{"compound": "zinc-blende SnTe", "method": "MS2", "remark": "doubtful: it includes the strain energy of another functional's geometry", "energy relative to the NiAs-type phase [meV atom⁻¹]": 311.9}
{"compound": "HfPo", "space_group": "Fm-3m", "method": "HISS+SOC", "remark": "doubtful: it includes the strain energy of another functional's geometry", "energy relative to the NiAs-type phase [meV atom⁻¹]": 552.8}
{"compound": "NbS", "space_group": "I41md", "method": "LDA (VWN)", "remark": "doubtful: it includes the strain energy of another functional's geometry", "energy relative to the NiAs-type phase [meV atom⁻¹]": 7.54}